DFT results

Calculations on an O atom (neighbours Zn at 2.06 Å (which has 4 O), In at 2.14 Å (6 O), In at 2.15 Å (6 O), In at 2.20 Å (5 O)) in In-Ga-Zn oxide (amorphous, 4:2:3 metal atomic ratio) (non-defective cell, melt-quench realization 1) with LAK ΔSCF on r2SCAN geometries (remark: not checked against measurements; a learned potential made the glass) yield a ΔBE(O 1s) relative to the O mean in the defect-free film of 0.08 eV.

With HSE06 ΔSCF on r2SCAN geometries, we obtain for an O atom (neighbours Zn at 2.01 Å (which has 4 O), Zn at 2.03 Å (4 O), In at 2.14 Å (5 O), In at 2.22 Å (5 O)) in amorphous In-Ga-Zn oxide (In:Ga:Zn = 1:1:4) (defect-free, quenched sample 1) (remark: not checked against measurements; a learned potential made the glass) a ΔBE(O 1s) relative to the O mean in the defect-free film of 0.31 eV.

Calculations on an O atom (neighbours Ga at 1.92 Å (which has 4 O), Zn at 1.96 Å (4 O), Zn at 2.07 Å (4 O), Zn at 2.08 Å (4 O); 2.9 Å from the defect) at an O vacancy (charge +2; the missing O was bonded to 2 In and 2 Zn; nearest metals In at 2.4 Å, Zn at 2.4 Å, In at 2.4 Å, Zn at 2.5 Å and Zn at 3.2 Å) in InGaZnO4 quenched into the amorphous state at 270 K ps⁻¹ with r2SCAN ΔSCF (remark: not checked against measurements; a learned potential made the glass; without the cell's charged background, about 0.2 eV higher per unit of positive charge) yield a ΔBE(O 1s) relative to the O mean in the defect-free film of 0.86 eV.

With PBEsol ΔSCF on r2SCAN geometries, we obtain for an O atom (bonded to 2 Hf at 2.06 to 2.07 Å and 1 Pt at 2.21 Å; 2.3 Å into the amorphous HfO2 from the electrode's outer plane) in a stack of amorphous HfO2 layer contacted on both sides by Pt(111) (remark: atoms' shifts narrowly missed their lab check; one small model of the interface; the stack has a lower, rebuilt form; the shift's zero is unsure by a few tenths of an eV) an O 1s peak shift toward higher binding energy from the average position in a-HfO2 at 3 to 5.5 Å from the metal surface of -0.48 eV, an initial-state O 1s core-level BE shift (zero at the mean line 3–5.5 Å from the metal in amorphous HfO2) of 0.42 eV and a ΔBE(O 1s) from final-state screening (vs. a-HfO2 average at 3–5.5 Å from the metal) of -0.90 eV.

Calculations on an O atom (bonded to C and Si, and to Si of the surface; O-C 1.43 Å, O-Si 1.85 Å, O-surface Si 1.87 Å) of intact adsorbed Si(nPr)(OMe)3 on dried amorphous SiO2, with strained, exposed Si and 1.4 free OH per nm² (coverage 0.69 per nm²) with r2SCAN ΔSCF on r2SCAN+rVV10 geometries (remark: not checked against measurements; one small patch, and a learned potential made the glass; the surface is metastable, as it has a lower form) yield a core-level O 1s binding-energy shift (relative to O bonded to C and Si in gaseous Si(nPr)(OMe)3) of 1.23 eV, an initial-state part of the O 1s shift (relative to O bonded to C and Si in gaseous Si(nPr)(OMe)3) of 2.25 eV and a final-state (screening) part of the O 1s shift (relative to O bonded to C and Si in gaseous Si(nPr)(OMe)3) of -1.02 eV.

Calculations on an O atom (neighbours Zn at 1.94 Å (which has 5 O), In at 2.12 Å (5 O), In at 2.31 Å (6 O), In at 2.33 Å (6 O)) in amorphous In-Ga-Zn oxide (In:Ga:Zn = 3:1:2) (defect-free, quenched sample 1) with LAK ΔSCF on r2SCAN geometries (remark: not checked against measurements; a learned potential made the glass) yield a ΔBE(O 1s) relative to the O mean in the defect-free film of 0.21 eV.

With PBEsol ΔSCF on r2SCAN geometries, we obtain for the (V_Ge–O_i) defect complex in zinc-blende SiGe (an ordered alloy, charge 0, atom: O with 2 Si at 1.69 Å, part of the defect) (remark: such values missed their lab check; one k-point can split like atoms by about 0.3 eV; less sure, as charge may have moved towards the hole) a ΔE_B(O 1s) relative to O_i (q = 0) of 0.81 eV.

Calculations on an O atom (bonded to 2 Hf at 1.97 to 2.10 Å and 1 Ti at 2.08 Å; 3.0 Å from the defect's centre; 2.0 Å into the monoclinic HfO2(010) from the electrode's outer plane) at interstitial F (2.0 Å into the monoclinic HfO2(010) from the electrode's outer plane) in a stack of (010)-oriented monoclinic HfO2 between two (001)-oriented TiN electrodes with PBEsol ΔSCF on r2SCAN geometries (remark: atoms' shifts narrowly missed their lab check; one small model of the interface; the stack has a lower, rebuilt form; includes a wider rearrangement of the stack; atoms move off their sites) yield an O 1s core-level shift relative to the same atom in the defect-free structure of -0.74 eV, an initial-state term of ΔE_B(O 1s) relative to the same atom in the defect-free model of -0.69 eV and a contribution of final-state screening to the oxygen 1s XPS shift compared with the same atom without the defect of -0.05 eV.

Calculations on an O atom (of a hydroxyl; neighbours In at 2.12 Å (which has 5 O), In at 2.17 Å (5 O); H at 0.981 Å; 0.98 Å from the defect) at interstitial H (charge -1; as a hydroxyl; nearest metals In at 2.5 Å, In at 2.6 Å, In at 2.8 Å, Zn at 2.8 Å and Ga at 3.0 Å) in In-Ga-Zn oxide (amorphous, 1:1:2 metal atomic ratio) with LAK ΔSCF on r2SCAN geometries (remark: a learned potential made the glass; metals trap two of the electrons, and in HSE06 such forms are almost never as stable as charge +1; includes a lasting rearrangement of the glass; without the cell's charged background, about 0.2 eV higher per unit of positive charge) yield a ΔBE(O 1s) relative to the O mean in the defect-free film of 1.16 eV.

With LAK ΔSCF on r2SCAN geometries, we obtain for an O atom (neighbours In at 2.07 Å (which has 6 O), In at 2.07 Å (5 O), In at 2.11 Å (6 O)) in amorphous In-Zn-O with In:Zn = 5:1 (non-defective cell, melt-quench realization 1) (remark: not checked against measurements; a learned potential made the glass) a ΔBE(O 1s) relative to the O mean in the defect-free film of -0.36 eV.

With PBEsol ΔSCF on HSE06 geometries, we obtain for an O atom (bonded to 2 Si at 1.60 to 1.64 Å with an angle of 149°; 3.0 Å from the defect's centre; 4.2 Å into the amorphous SiO2 from the interface) at interstitial H (charge -1; 4.5 Å into the amorphous SiO2 from the interface) in a stack of SiO2/Si(001) (model 3) (remark: atoms' shifts narrowly missed their lab check; one small model of the interface) an O 1s XPS peak shift toward higher binding energy from the average position inside the amorphous SiO2 before the defect is introduced of -1.07 eV, a ΔE_init(O 1s) relative to the mean binding energy inside defect-free a-SiO2 of -0.86 eV and a screening contribution to the O 1s binding-energy shift with respect to the average inside the a-SiO2 without the defect of -0.21 eV.

Calculations on an O atom (of a hydroxyl; neighbours In at 2.08 Å (which has 5 O), In at 2.13 Å (6 O); H at 0.970 Å; 0.97 Å from the defect) at interstitial H (charge +1; as a hydroxyl; nearest metals In at 2.5 Å, In at 2.7 Å, Ga at 2.7 Å, In at 2.8 Å and In at 2.9 Å) in In-Ga-Zn oxide (amorphous, 10:1:1 metal atomic ratio) with LAK ΔSCF on r2SCAN geometries (remark: a learned potential made the glass; includes a lasting rearrangement of the glass; without the cell's charged background, about 0.2 eV higher per unit of positive charge) yield a ΔBE(O 1s) relative to the O mean in the defect-free film of 1.57 eV.

Calculations on an O atom (in C2H6AlO3; bonded to 2 O) of the adsorbed product of the step O-AlMe2* + O3 → O-AlMe(OOOMe)* (earlier: AlMe3 monomer binds at O-H and loses Me as CH4) on hydroxylated α-Al2O3(0001) slab carrying 15.3 bridging OH groups per square nanometer of surface (surface coverage 0.73 nm⁻²) with r2SCAN ΔSCF on r2SCAN+rVV10 geometries (remark: not checked against measurements; the product may have lower forms; less sure, as electrons probably drifted into a level that the hole pulls down) yield a core-level O 1s binding-energy shift (relative to O bonded to 2 O in gaseous O3) of -8.79 eV and a final-state (screening) part of the O 1s shift (relative to O bonded to 2 O in gaseous O3) of -2.36 eV.

Calculations on an O atom (neighbours Zn at 1.97 Å (which has 4 O), Zn at 1.99 Å (4 O), Ga at 2.06 Å (5 O), Zn at 2.11 Å (5 O); 2.62 Å from the defect) at an O vacancy (charge +2; the missing O was bonded to 4 Zn; nearest metals Zn at 2.2 Å, Zn at 2.6 Å, Zn at 3.0 Å, Ga at 3.1 Å and Zn at 3.2 Å) in amorphous Ga-Zn-O with Ga:Zn = 1:2 with HSE06 ΔSCF on r2SCAN geometries (remark: not checked against measurements; a learned potential made the glass; without the cell's charged background, about 0.2 eV higher per unit of positive charge) yield a ΔBE(O 1s) relative to the O mean in the defect-free film of -0.06 eV.

With PBEsol ΔSCF on r2SCAN+rVV10 geometries, we obtain for an O atom (bonded to 2 Si of the surface; one of 2 alike) of reacted O2 (split into 2 × O (on Si)) on bare CoSi2(111) slab whose topmost trilayer is Si–Co–Si (surface coverage 0.91 nm⁻²) (remark: not checked against measurements; other products may be lower) an O 1s BE shift from O with 2 bonded H neighbors in H2O vapor (WF of the adsorbate-free surface added) of -4.30 eV.

With r2SCAN ΔSCF, we obtain for the O atom (of those within 4 Å) whose 1s level changes most at an O vacancy (charge 0) in amorphous In-Ga-O with In:Ga = 3:1 (remark: not checked against measurements; a learned potential made the glass; some sites may ionize in a larger cell; some sites aren't minima in HSE06; some sites include a lasting rearrangement of the glass) an O 1s core-level shift (CLS) averaged over 14 sites and referenced to the mean O binding energy in the defect-free film of -0.21 eV, a lowest O 1s core-level shift among 14 sites, relative to the mean O 1s binding energy of the defect-free film of -1.50 eV, a shift in O 1s core-electron binding energy (ΔCEBE) from the O average of the film without defects, maximum of 14 sites of 0.22 eV, a site-to-site variation (1σ) in the O 1s core-level shift across 14 sites of 0.44 eV, a mean O 1s binding-energy shift of the 5 sites coordinated by 2 In and 1 Ga, referenced to the mean for O in the defect-free film of -0.20 eV and an O 1s BE shift vs. the defect-free film's O mean (average of the 4 sites with 3 In as bonded neighbors) of -0.54 eV.